crystal, space group, method, computed band gap [eV]
Mn2NiCl6, #12, r2SCAN+U, 2.4